First-principles data

- Mo(C₂H₅)I₃* + H* → MoI₃* + C₂H₆* on Mo(110): harmonic transition-state theory on RPBE//rev-vdW-DF2 (remark: a bond is so stretched that an adsorbate may be little more than its pieces; further bonds break past the saddle) log10 of the reverse rate constant in s⁻¹ at 300 °C, per site at unit coverages 4.3